Simulation summary

D-type diholmium trisulfide by DFT (r2SCAN) => static dielectric constant ε0 15